{"compound": "La3YS8", "space_group": "P1", "method": "PET-OMat-S (machine-learned potential)", "atomic volume [A^3/atom]": 25.7}